First-principles data

DFT-HSE06 gives Cl8 Na2 Pa1 Pb1 in P2/m a calculated min. direct gap of 3.39 eV.

DFT-HSE06 gives C10H5IO3 in P-1 a calculated min. direct gap of 3.14 eV, a calculated SOC-corrected band gap of 3.05 eV and a calculated smallest direct gap including spin–orbit coupling (SOC) of 3.09 eV.

DFT-HSE06 gives Ga2 Na7 P5 in P2_1/m a calculated min. direct gap of 1.63 eV and a calculated SOC-corrected band gap of 1.48 eV.

DFT-HSE06 gives K7 Nb1 P4 in Pmn2_1 a calculated min. direct gap of 2.13 eV and a calculated SOC-corrected band gap of 2.11 eV.

DFT-r2SCAN gives FrLiSnF6 in P312 a calculated min. direct gap of 6.25 eV, a calculated SOC-corrected band gap of 5.89 eV and a calculated smallest direct gap including spin–orbit coupling (SOC) of 5.94 eV.

DFT-HSE06 gives C12H11NO2S2 in P-1 a calculated min. direct gap of 3.60 eV and a calculated SOC-corrected band gap of 3.54 eV.

r2SCAN+U predicts that Ca1 Fe1 O5 Ta1 in C2/c has a calculated min. direct gap of 3.21 eV and a calculated SOC-corrected band gap of 3.15 eV.

r2SCAN+rVV10 predicts that I3 In2 Tl1 in P2_1/m has a calculated min. direct gap of 1.79 eV and a calculated SOC-corrected band gap of 1.65 eV.

DFT-HSE06 predicts that Li1 Mn2 S4 in P2/m has a calculated min. direct gap of 0.72 eV.

DFT-HSE06 predicts that Tl2PbCeS4 in P2/m has a calculated min. direct gap of 1.04 eV, a calculated SOC-corrected band gap of 0.74 eV and a calculated smallest direct gap including spin–orbit coupling (SOC) of 0.91 eV.

DFT-HSE06 gives InAl2F9 in P321 a calculated min. direct gap of 8.01 eV and a calculated SOC-corrected band gap of 7.85 eV.

DFT-HSE06 gives Cu1 F5 Li1 in C2/c a calculated min. direct gap of 2.32 eV.

DFT-HSE06 predicts that AgRhF5 in C2/c has a calculated min. direct gap of 0.98 eV.

DFT-HSE06 gives Al4 Se7 Sn1 in Pmn2_1 a calculated min. direct gap of 3.14 eV, a calculated SOC-corrected band gap of 3.00 eV and a calculated smallest direct gap including spin–orbit coupling (SOC) of 3.09 eV.

DFT-HSE06 gives Fe4 Si3 Ti1 in P4/mmm a calculated min. direct gap of 1.12 eV, a calculated SOC-corrected band gap of 1.09 eV and a calculated smallest direct gap including spin–orbit coupling (SOC) of 1.09 eV.

DFT-HSE06 gives K4Mo2O6S2·3H2O in C2/c a calculated min. direct gap of 4.41 eV and a calculated SOC-corrected band gap of 4.38 eV.